Calculated properties

Task: estimate the PBEsol (partly with r2SCAN force constants) + T-matrix and Boltzmann transport result for In on C's site in 4H-SiC (P63mc) (4H polytype, hexagonal (h) C site, charge -1, no free-carrier scattering, 1e20 defects/cm³) (remark: the same calculation in r2SCAN missed its lab check on dopants that give free carriers; from a small supercell, whose images affect the defect strongly).
Answer: mean rate of pure mass-difference scattering of phonons by defects at 2 THz 1.5 ns⁻¹, mean rate of pure mass-difference scattering of phonons by defects at 3 THz 12 ns⁻¹, mean rate of pure mass-difference scattering of phonons by defects at 4 THz 95 ns⁻¹, mean rate of pure mass-difference scattering of phonons by defects at 6 THz 230 ns⁻¹, mean rate of pure mass-difference scattering of phonons by defects at 8 THz 71 ns⁻¹ and mean rate of pure mass-difference scattering of phonons by defects at 12 THz 82 ns⁻¹

Q: What does PBEsol (partly with r2SCAN force constants) + T-matrix and Boltzmann transport give for Au on Zn's site in ZnInGaO4 (R3m) (ordered model, charge +1, no free-carrier scattering, 1e20 defects/cm³) (remark: the same calculation in r2SCAN missed its lab check on dopants that give free carriers; the real, disordered material conducts heat much less well)?
A: The mean rate of pure mass-difference scattering of phonons by defects at 0.5 THz is 0.024 ns⁻¹, the mean rate of pure mass-difference scattering of phonons by defects at 1 THz is 0.53 ns⁻¹, the mean rate of pure mass-difference scattering of phonons by defects at 1.5 THz is 5.2 ns⁻¹, the mean rate of pure mass-difference scattering of phonons by defects at 2 THz is 89 ns⁻¹, the mean rate of pure mass-difference scattering of phonons by defects at 3 THz is 54 ns⁻¹ and the mean rate of pure mass-difference scattering of phonons by defects at 4 THz is 35 ns⁻¹.

Q: What does r2SCAN + T-matrix and Boltzmann transport give for Mo on Zn's site in wurtzite ZnO (P63mc) (charge +4, no free-carrier scattering, 1e20 defects/cm³) (remark: this method missed its lab check on dopants that give free carriers; the change in the bonds probably reaches beyond the atoms calculated; rough, as a distortion around the defect is nearly unstable)?
A: The mean rate of pure mass-difference scattering of phonons by defects at 1.5 THz is 0.26 ns⁻¹, the mean rate of pure mass-difference scattering of phonons by defects at 2 THz is 1.2 ns⁻¹, the mean rate of pure mass-difference scattering of phonons by defects at 3 THz is 11 ns⁻¹ and the mean rate of pure mass-difference scattering of phonons by defects at 4 THz is 9.2 ns⁻¹.

Q: What does PBEsol (partly with r2SCAN force constants) + T-matrix and Boltzmann transport give for a B atom occupying an In lattice site in InP (indium(III) phosphide) (N_defect = 1E+20 cm-3, zero defect charge) (remark: the same calculation in r2SCAN missed its lab check)?
A: The mean rate of pure mass-difference scattering of phonons by defects at 0.5 THz is 0.046 ns⁻¹, the mean rate of pure mass-difference scattering of phonons by defects at 1 THz is 0.82 ns⁻¹, the mean rate of pure mass-difference scattering of phonons by defects at 1.5 THz is 5.5 ns⁻¹, the mean rate of pure mass-difference scattering of phonons by defects at 2 THz is 27 ns⁻¹ and the mean rate of pure mass-difference scattering of phonons by defects at 3 THz is 210 ns⁻¹.

Task: estimate the PBEsol (partly with r2SCAN force constants) + T-matrix and Boltzmann transport result for a Se atom occupying a Ge lattice site in zinc blende GeSi (ordered structure, +2 charge state, defect concentration 1×10²⁰ cm⁻³, electron-phonon scattering neglected) (remark: the same calculation in r2SCAN missed its lab check on dopants that give free carriers; from a small supercell, whose images affect the defect strongly; the real, disordered material conducts heat much less well).
Answer: mean rate of pure mass-difference scattering of phonons by defects at 0.5 THz 9.2e-05 ns⁻¹, mean rate of pure mass-difference scattering of phonons by defects at 1 THz 0.0017 ns⁻¹, mean rate of pure mass-difference scattering of phonons by defects at 1.5 THz 0.011 ns⁻¹, mean rate of pure mass-difference scattering of phonons by defects at 2 THz 0.067 ns⁻¹, mean rate of pure mass-difference scattering of phonons by defects at 3 THz 0.81 ns⁻¹ and mean rate of pure mass-difference scattering of phonons by defects at 4 THz 0.71 ns⁻¹

Task: estimate the HSE06 (partly with r2SCAN force constants) + T-matrix and Boltzmann transport result for Pd on C's site in C (Fd-3m) (charge +1, 1 unpaired electron, no free-carrier scattering, 1e20 defects/cm³) (remark: the same calculation in r2SCAN missed its lab check on dopants that give free carriers; leaves out scattering by the defect's spin or reorientation; rough, as its spin state depends on the k-points).
Answer: mean rate of pure mass-difference scattering of phonons by defects at 4 THz 4.2 ns⁻¹, mean rate of pure mass-difference scattering of phonons by defects at 6 THz 56 ns⁻¹, mean rate of pure mass-difference scattering of phonons by defects at 8 THz 810 ns⁻¹, mean rate of pure mass-difference scattering of phonons by defects at 12 THz 130 ns⁻¹, mean rate of pure mass-difference scattering of phonons by defects at 16 THz 64 ns⁻¹ and mean rate of pure mass-difference scattering of phonons by defects at 24 THz 75 ns⁻¹

Task: estimate the HSE06 (partly with r2SCAN force constants) + T-matrix and Boltzmann transport result for a Si atom occupying a Ga lattice site in monoclinic gallium(III) oxide (tetrahedral Ga position, defect charge +1, defect conc. 1E20/cm³, carrier–phonon scattering omitted) (remark: the same calculation in r2SCAN missed its lab check on dopants that give free carriers).
Answer: mean rate of pure mass-difference scattering of phonons by defects at 1.5 THz 0.13 ns⁻¹, mean rate of pure mass-difference scattering of phonons by defects at 2 THz 0.49 ns⁻¹, mean rate of pure mass-difference scattering of phonons by defects at 3 THz 2.1 ns⁻¹, mean rate of pure mass-difference scattering of phonons by defects at 4 THz 9.9 ns⁻¹ and mean rate of pure mass-difference scattering of phonons by defects at 6 THz 36 ns⁻¹

Task: estimate the HSE06 (partly with r2SCAN force constants) + T-matrix and Boltzmann transport result for a F atom occupying an O lattice site in corundum (aluminum oxide) (defect charge +1, concentration 1e20 cm⁻³, carrier-phonon scattering not included) (remark: the same calculation in r2SCAN missed its lab check on dopants that give free carriers).
Answer: mean rate of pure mass-difference scattering of phonons by defects at 2 THz 0.00087 ns⁻¹, mean rate of pure mass-difference scattering of phonons by defects at 3 THz 0.0045 ns⁻¹, mean rate of pure mass-difference scattering of phonons by defects at 4 THz 0.014 ns⁻¹, mean rate of pure mass-difference scattering of phonons by defects at 6 THz 0.082 ns⁻¹, mean rate of pure mass-difference scattering of phonons by defects at 8 THz 0.21 ns⁻¹ and mean rate of pure mass-difference scattering of phonons by defects at 12 THz 5.6 ns⁻¹

Task: estimate the PBEsol (partly with r2SCAN force constants) + T-matrix and Boltzmann transport result for a Mg atom occupying an In lattice site in bixbyite indium(III) oxide (Ia-3) (C2 site of the In sublattice, net charge +1, 1x10^20 defects per cm^3, ignoring scattering by free electrons and holes) (remark: the same calculation in r2SCAN missed its lab check on dopants that give free carriers).
Answer: mean rate of pure mass-difference scattering of phonons by defects at 0.5 THz 0.010 ns⁻¹, mean rate of pure mass-difference scattering of phonons by defects at 1 THz 0.15 ns⁻¹, mean rate of pure mass-difference scattering of phonons by defects at 1.5 THz 0.73 ns⁻¹, mean rate of pure mass-difference scattering of phonons by defects at 2 THz 2.1 ns⁻¹, mean rate of pure mass-difference scattering of phonons by defects at 3 THz 9.6 ns⁻¹ and mean rate of pure mass-difference scattering of phonons by defects at 4 THz 32 ns⁻¹

Task: estimate the r2SCAN + T-matrix and Boltzmann transport result for an O atom occupying a N lattice site in beta-silicon nitride (P63/m) (N site at Wyckoff 2c (3-fold axis), q = -1, without phonon–carrier scattering, defect density 1e20 cm⁻³) (remark: this method missed its lab check on dopants that give free carriers; this method makes the pure crystal's conductivity far too high).
Answer: mean rate of pure mass-difference scattering of phonons by defects at 2 THz 0.00064 ns⁻¹, mean rate of pure mass-difference scattering of phonons by defects at 3 THz 0.0044 ns⁻¹, mean rate of pure mass-difference scattering of phonons by defects at 4 THz 0.0091 ns⁻¹, mean rate of pure mass-difference scattering of phonons by defects at 6 THz 0.072 ns⁻¹, mean rate of pure mass-difference scattering of phonons by defects at 8 THz 0.42 ns⁻¹ and mean rate of pure mass-difference scattering of phonons by defects at 12 THz 4.3 ns⁻¹

Q: What does PBEsol (partly with r2SCAN force constants) + T-matrix and Boltzmann transport give for a Si atom occupying an Al lattice site in AlN (aluminum nitride) (defect charge +1, concentration 1e20 cm⁻³, carrier-phonon scattering not included) (remark: the same calculation in r2SCAN missed its lab check on dopants that give free carriers)?
A: The mean rate of pure mass-difference scattering of phonons by defects at 2 THz is 0.00023 ns⁻¹, the mean rate of pure mass-difference scattering of phonons by defects at 3 THz is 0.0012 ns⁻¹, the mean rate of pure mass-difference scattering of phonons by defects at 4 THz is 0.0042 ns⁻¹, the mean rate of pure mass-difference scattering of phonons by defects at 6 THz is 0.034 ns⁻¹, the mean rate of pure mass-difference scattering of phonons by defects at 8 THz is 0.17 ns⁻¹ and the mean rate of pure mass-difference scattering of phonons by defects at 12 THz is 0.24 ns⁻¹.

Q: What does HSE06 (partly with r2SCAN force constants) + T-matrix and Boltzmann transport give for a C atom occupying a Ga lattice site in GaAs (gallium(III) arsenide) (defect charge -1, concentration 1e20 cm⁻³, carrier-phonon scattering not included) (remark: the same calculation in r2SCAN missed its lab check on dopants that give free carriers; from a small supercell, whose images affect the defect strongly; the force constants are rough)?
A: The mean rate of pure mass-difference scattering of phonons by defects at 0.5 THz is 0.0070 ns⁻¹, the mean rate of pure mass-difference scattering of phonons by defects at 1 THz is 0.12 ns⁻¹, the mean rate of pure mass-difference scattering of phonons by defects at 1.5 THz is 0.73 ns⁻¹, the mean rate of pure mass-difference scattering of phonons by defects at 2 THz is 4.0 ns⁻¹, the mean rate of pure mass-difference scattering of phonons by defects at 3 THz is 35 ns⁻¹ and the mean rate of pure mass-difference scattering of phonons by defects at 4 THz is 13 ns⁻¹.